| compound | case | method | remark | result |
|---|---|---|---|---|
| HCOO adsorbed on F-precovered Mo(110) with 7.1 F atoms per nm² | 1.12 nm² of surface per periodic cell | rev-vdW-DF2 | this method missed its lab check on clean surfaces; the layer rearranges into a higher form than its reference, and a lower one may exist | formation energy (against H2O(g), CH4(g) and H2(g)) 0.24 eV; change in adsorption energy from the clean surface (positive if weaker) 0.39 eV |
| Ge2Si≡Si• center near the interface of HfO2/SiO2 with Si0.75Ge0.25(001) coherently strained to Si | interface 4: lower (001) face of Si0.75Ge0.25 abutting SiO2, 0.6 Å into Si0.75Ge0.25 | HSE06 | one site in one model; one charge is only metastable; this method failed its lab check on Si and SiC | vertical level above valence band of Si0.75Ge0.25 (charge +1 to 0) 0.07 eV; relaxation energy after the vertical transition (charge +1 to 0) 0.38 eV; mass-weighted displacement ΔQ between the charge states (+1/0) 3.5 amu^½ Å |
| monoclinic HfO2 | Ni interstitial, charge 0, atom: Hf with 7 O at 2.05 to 2.32 Å and 1 Ni at 2.59 Å, 2.6 Å from the defect | r2SCAN | - | Bader charge of Hf (ground state) 2.57 e; change in the Bader charge of Hf (from the perfect crystal) -0.09 e |
| Si2N2O with an amorphous structure | reaction Si-O + HCl → Si-Cl + H-O of one molecule with one Si-O bond, for cleavage of one 1.63 Å bond chosen for its low transition- and final-state energies, with attack on Si bound to 3 O and 1 N, the leaving O bridging 2 Si at 120° | rev-vdW-DF2 on r2SCAN+rVV10 geometries | not checked against measurements; a learned potential made the glass | energy of the molecule beside the bond before it reacts (relative to the free gas and the empty glass) 0.01 eV |
| orthorhombic Hf0.5Zr0.5O2 capacitor with W(001) electrodes | Zr atom (bonded to 6 O at 2.07 to 2.40 Å; 3.1 Å into the orthorhombic Hf0.5Zr0.5O2 from the electrode's outer plane that the polarization points away from) in a stack | r2SCAN | one small model of the interface | Bader charge of Zr (ground state) 2.50 e; gain of electrons on the atom with a core hole (in the bands within about 1 eV of the Fermi level) 0.73 |
| amorphous InGaZnO4 | O atom (bonded to 1 In, 1 Ga and 1 Zn; 3.24 Å from the defect) at an O vacancy (charge 0; the missing O was bonded to 2 Ga and 1 Zn; nearest metals In at 2.1 Å, Zn at 2.1 Å, Ga at 2.2 Å, Ga at 2.9 Å and In at 3.2 Å) | r2SCAN | such values missed their lab check; a learned potential made the glass; the sign means little, as η is near 1 | quadrupole coupling C_Q of ¹⁷O 5.37 MHz; field-gradient asymmetry η 0.97 |
| the gas-phase dissociative electron attachment e⁻ + PO2(OH) → PO2 + OH⁻ | - | B2GP-PLYP-D3(BJ)//ωB97X-D3(BJ) | not checked against measurements | thermochemical threshold energy at 0 K 2.70 eV |
| Al(CH3CH(CH2)CH3) adsorbed on Al-terminated θ-CuAl2(001) | - | rev-vdW-DF2 | - | shortest bond from adsorbate Al to surface Cu 2.48 Å; shortest bond from adsorbate Al to surface Al 2.67 Å; Al-C bond length within the adsorbate 2.01 Å; longest C-C bond length within the adsorbate 1.54 Å |